Calculated properties

NbMoRuC (space group P-6m2, no. 187), substitutional vanadium impurity at the niobium site, 1 of 8 replaced | PET-MAD-S 1.6 (machine-learned potential) | substitution energy E_sub: -0.1 eV
InGaAl6P4As4 (space group Imm2, no. 44) | HSE06 | calculated energy band gap: 1.8 eV
Hf2TiSe4Te2 (space group Cm, no. 8) | optB88-vdW | density of states N(E) averaged over approximately EF ± 0.2 eV: 0.249 states/eV per atom
ReSTe (space group I-4m2, no. 119) | LDA | calculated highest occupied to lowest unoccupied eigenvalue gap: 0.085 eV
TaNb (space group Fd-3m), Ti substituting for Nb, 1 in 16 | SOGGA | substitution energy E_sub: 0.1 eV
PbCO2Cl (space group C2/m, no. 12) | HSE06 | shortest interatomic contact: 1.248 Å
TiRh2Al (100) surface (space group I4/mmm, no. 139), 8.2-Å-thick slab | LDA | density of states N(E) averaged over approximately EF ± 0.2 eV: 0.722 states/eV per atom
cubic Hf3N4 (space group I-43d), Pd substituting for Hf, 4.17% Pd | AM05 (remark: doubtful: the moment doesn't fit the electron count, so bands are partly filled on this k-mesh) | calculated widest band gap in the vicinity of the Fermi level: 0.442 eV | calculated highest occupied to lowest unoccupied eigenvalue gap: 0.000 eV [measured: undoped Hf3N4 (cubic Th3P4 type, I-43d): band gap 1.8 eV (nearly direct; spectroscopy combined with theory, soft X-ray spectroscopy)]